Calculated properties

With Boltzmann equation in r²SCAN, we obtain for Bi$_{2}$Ga$_{4}$O$_{9}$ in P2$_{1}$2$_{1}$2 (temperature: 300) a directionally averaged lattice thermal conductivity κ$_{L}$ at room temperature from the r2SCAN phonon BTE of 1.73 W m⁻¹ K⁻¹, a lowest directional κ$_{L}$ at room temperature (r2SCAN, phonon BTE) of 1.26 W m⁻¹ K⁻¹, a ratio of maximum to minimum directional lattice thermal conductivity at room temperature from the Boltzmann transport equation with the r2SCAN functional of 1.78, a mean ratio of phonon line width to phonon frequency at room temperature (DFT-BTE, r2SCAN) of 6.39 % and a relative coherence contribution to the lattice thermal conductivity at room temperature (BTE, r2SCAN) of 30.54 %.
With Boltzmann equation in r²SCAN, we obtain for Rb2K12Se7 in R-3 (temperature: 300) a directionally averaged lattice thermal conductivity κ$_{L}$ at room temperature from the r2SCAN phonon BTE of 1.56 W m⁻¹ K⁻¹, a κ$_{lat}$ along the lowest-conductivity axis (T = 300 K, r²SCAN) of 1.56 W m⁻¹ K⁻¹, a ratio of maximum to minimum directional lattice thermal conductivity at room temperature from the Boltzmann transport equation with the r2SCAN functional of 1.01 and a mean ratio of phonon line width to phonon frequency at room temperature (DFT-BTE, r2SCAN) of 2.75 %.
With Boltzmann equation in r²SCAN, we obtain for SrCa$_{2}$CdO$_{4}$ in R$\bar{3}$m (temperature: 300) a directionally averaged lattice thermal conductivity κ$_{L}$ at room temperature from the r2SCAN phonon BTE of 6.81 W m⁻¹ K⁻¹, a lowest directional κ$_{L}$ at room temperature (r2SCAN, phonon BTE) of 4.99 W m⁻¹ K⁻¹, a ratio of maximum to minimum directional lattice thermal conductivity at room temperature from the Boltzmann transport equation with the r2SCAN functional of 1.55, a r2SCAN average phonon linewidth-to-frequency ratio at room temperature of 2.5 % and a relative coherence contribution to the lattice thermal conductivity at room temperature (BTE, r2SCAN) of 4.18 %.
Calculations on Zn$_{3}$BeS$_{4}$ in I$\bar{4}$2m (temperature: 300) with Boltzmann equation in r²SCAN yield a directionally averaged lattice thermal conductivity κ$_{L}$ at room temperature from the r2SCAN phonon BTE of 18.86 W m⁻¹ K⁻¹, a lowest directional κ$_{L}$ at room temperature (r2SCAN, phonon BTE) of 18.45 W m⁻¹ K⁻¹, a ratio of maximum to minimum directional lattice thermal conductivity at room temperature from the Boltzmann transport equation with the r2SCAN functional of 1.07, a r2SCAN average phonon linewidth-to-frequency ratio at room temperature of 0.7 % and a r2SCAN coherence fraction κ$_{C}$/(κ$_{P}$ + κ$_{C}$) at room temperature of 0.55 %.
Calculations on NaAcS$_{2}$ in R$\bar{3}$m (temperature: 300) with Boltzmann equation in r²SCAN yield a directionally averaged lattice thermal conductivity κ$_{L}$ at room temperature from the r2SCAN phonon BTE of 2.03 W m⁻¹ K⁻¹, a lowest directional κ$_{L}$ at room temperature (r2SCAN, phonon BTE) of 1.14 W m⁻¹ K⁻¹, a ratio of maximum to minimum directional lattice thermal conductivity at room temperature from the Boltzmann transport equation with the r2SCAN functional of 2.17, a r2SCAN average phonon linewidth-to-frequency ratio at room temperature of 4.5 % and a relative coherence contribution to the lattice thermal conductivity at room temperature (BTE, r2SCAN) of 4.04 %.
Calculations on SrCu$_{2}$GeSe$_{4}$ in Ama2 with Boltzmann equation in r²SCAN yield a directionally averaged lattice thermal conductivity κ$_{L}$ at room temperature from the r2SCAN phonon BTE of 1.31 W m⁻¹ K⁻¹, a lowest directional κ$_{L}$ at room temperature (r2SCAN, phonon BTE) of 1.00 W m⁻¹ K⁻¹, a ratio of maximum to minimum directional lattice thermal conductivity at room temperature from the Boltzmann transport equation with the r2SCAN functional of 1.48, a mean ratio of phonon line width to phonon frequency at room temperature (DFT-BTE, r2SCAN) of 4.41 % and a relative coherence contribution to the lattice thermal conductivity at room temperature (BTE, r2SCAN) of 15.03 %.
Calculations on GaAlAsP in R3m (temperature: 300) with Boltzmann equation in r²SCAN yield a directionally averaged lattice thermal conductivity κ$_{L}$ at room temperature from the r2SCAN phonon BTE of 47.46 W m⁻¹ K⁻¹, a κ$_{lat}$ along the lowest-conductivity axis (T = 300 K, r²SCAN) of 38.98 W m⁻¹ K⁻¹, a lattice thermal conductivity anisotropy κ$_{max}$/κ$_{min}$ at room temperature (r2SCAN) of 1.33, a r2SCAN average phonon linewidth-to-frequency ratio at room temperature of 0.4 % and a relative coherence contribution to the lattice thermal conductivity at room temperature (BTE, r2SCAN) of 0.20 %.
Calculations on Mg3SeS2 in P-3m1 (temperature: 300) with Boltzmann equation in r²SCAN yield a directionally averaged lattice thermal conductivity κ$_{L}$ at room temperature from the r2SCAN phonon BTE of 5.72 W m⁻¹ K⁻¹, a lowest directional κ$_{L}$ at room temperature (r2SCAN, phonon BTE) of 5.00 W m⁻¹ K⁻¹, a ratio of maximum to minimum directional lattice thermal conductivity at room temperature from the Boltzmann transport equation with the r2SCAN functional of 1.22, a mean ratio of phonon line width to phonon frequency at room temperature (DFT-BTE, r2SCAN) of 1.88 % and a relative coherence contribution to the lattice thermal conductivity at room temperature (BTE, r2SCAN) of 5.16 %.
Calculations on Sr$_{2}$Ti$_{3}$O$_{8}$ in Pmmn (temperature: 300) with Boltzmann equation in r²SCAN yield a directionally averaged lattice thermal conductivity κ$_{L}$ at room temperature from the r2SCAN phonon BTE of 4.50 W m⁻¹ K⁻¹, a lowest directional κ$_{L}$ at room temperature (r2SCAN, phonon BTE) of 3.32 W m⁻¹ K⁻¹, a ratio of maximum to minimum directional lattice thermal conductivity at room temperature from the Boltzmann transport equation with the r2SCAN functional of 1.84, a r2SCAN average phonon linewidth-to-frequency ratio at room temperature of 2.9 % and a relative coherence contribution to the lattice thermal conductivity at room temperature (BTE, r2SCAN) of 18.56 %.
Calculations on CsTlCaO$_{3}$ in C2/c (temperature: 300) with Boltzmann equation in r²SCAN yield a directionally averaged lattice thermal conductivity κ$_{L}$ at room temperature from the r2SCAN phonon BTE of 3.54 W m⁻¹ K⁻¹, a κ$_{lat}$ along the lowest-conductivity axis (T = 300 K, r²SCAN) of 3.38 W m⁻¹ K⁻¹, a ratio of maximum to minimum directional lattice thermal conductivity at room temperature from the Boltzmann transport equation with the r2SCAN functional of 1.15, a mean ratio of phonon line width to phonon frequency at room temperature (DFT-BTE, r2SCAN) of 3.06 % and a relative coherence contribution to the lattice thermal conductivity at room temperature (BTE, r2SCAN) of 7.40 %.
With Boltzmann equation in r²SCAN+rVV10, we obtain for ordered In$_{0.75}$Al$_{0.25}$P in I$\bar{4}$2m (temperature: 300) a directionally averaged lattice thermal conductivity κ$_{L}$ at room temperature from the r2SCAN phonon BTE of 35.17 W m⁻¹ K⁻¹, a lowest directional κ$_{L}$ at room temperature (r2SCAN, phonon BTE) of 33.11 W m⁻¹ K⁻¹, a ratio of maximum to minimum directional lattice thermal conductivity at room temperature from the Boltzmann transport equation with the r2SCAN functional of 1.09, a mean ratio of phonon line width to phonon frequency at room temperature (DFT-BTE, r2SCAN) of 0.54 % and a relative coherence contribution to the lattice thermal conductivity at room temperature (BTE, r2SCAN) of 0.15 %.
Calculations on Mn3PdS6 in C2/m (temperature: 300) with Boltzmann equation in r²SCAN (remark: without scattering by electrons or spins) yield a directionally averaged lattice thermal conductivity κ$_{L}$ at room temperature from the r2SCAN phonon BTE of 1.63 W m⁻¹ K⁻¹, a lowest directional κ$_{L}$ at room temperature (r2SCAN, phonon BTE) of 1.21 W m⁻¹ K⁻¹ and a ratio of maximum to minimum directional lattice thermal conductivity at room temperature from the Boltzmann transport equation with the r2SCAN functional of 1.91.
With Boltzmann equation in r²SCAN, we obtain for LaBiSe in P4/nmm (temperature: 300, grain: 20) (remark: without scattering by electrons) a directionally averaged lattice thermal conductivity κ$_{L}$ at room temperature from the r2SCAN phonon BTE of 3.93 W m⁻¹ K⁻¹, a lowest directional κ$_{L}$ at room temperature (r2SCAN, phonon BTE) of 1.41 W m⁻¹ K⁻¹, a ratio of maximum to minimum directional lattice thermal conductivity at room temperature from the Boltzmann transport equation with the r2SCAN functional of 3.78 and an isotropically averaged lattice contribution to the thermal conductivity for a crystallite size of 20 nm at room temperature (DFT, r2SCAN) of 2.12 W m⁻¹ K⁻¹.
With Boltzmann equation in r²SCAN, we obtain for Li$_{4}$Ti$_{3}$Sn$_{2}$O$_{12}$ in C2/c (temperature: 300) a directionally averaged lattice thermal conductivity κ$_{L}$ at room temperature from the r2SCAN phonon BTE of 2.57 W m⁻¹ K⁻¹, a κ$_{lat}$ along the lowest-conductivity axis (T = 300 K, r²SCAN) of 2.15 W m⁻¹ K⁻¹, a ratio of maximum to minimum directional lattice thermal conductivity at room temperature from the Boltzmann transport equation with the r2SCAN functional of 1.39, a mean ratio of phonon line width to phonon frequency at room temperature (DFT-BTE, r2SCAN) of 5.44 % and a relative coherence contribution to the lattice thermal conductivity at room temperature (BTE, r2SCAN) of 30.65 %.
With Boltzmann equation in r²SCAN, we obtain for ordered AlSb$_{0.75}$As$_{0.25}$ in I$\bar{4}$2m (temperature: 300) a directionally averaged lattice thermal conductivity κ$_{L}$ at room temperature from the r2SCAN phonon BTE of 41.14 W m⁻¹ K⁻¹, a lowest directional κ$_{L}$ at room temperature (r2SCAN, phonon BTE) of 38.10 W m⁻¹ K⁻¹, a ratio of maximum to minimum directional lattice thermal conductivity at room temperature from the Boltzmann transport equation with the r2SCAN functional of 1.12, a mean ratio of phonon line width to phonon frequency at room temperature (DFT-BTE, r2SCAN) of 0.20 % and a relative coherence contribution to the lattice thermal conductivity at room temperature (BTE, r2SCAN) of 0.00 %.
With Boltzmann equation in r²SCAN, we obtain for SrZn2O3 in Cmc21 (temperature: 300, grain: 20) a directionally averaged lattice thermal conductivity κ$_{L}$ at room temperature from the r2SCAN phonon BTE of 4.45 W m⁻¹ K⁻¹, a lowest directional κ$_{L}$ at room temperature (r2SCAN, phonon BTE) of 3.46 W m⁻¹ K⁻¹, a ratio of maximum to minimum directional lattice thermal conductivity at room temperature from the Boltzmann transport equation with the r2SCAN functional of 1.53, a mean ratio of phonon line width to phonon frequency at room temperature (DFT-BTE, r2SCAN) of 2.37 %, a relative coherence contribution to the lattice thermal conductivity at room temperature (BTE, r2SCAN) of 5.71 % and an isotropically averaged lattice contribution to the thermal conductivity for a crystallite size of 20 nm at room temperature (DFT, r2SCAN) of 2.36 W m⁻¹ K⁻¹.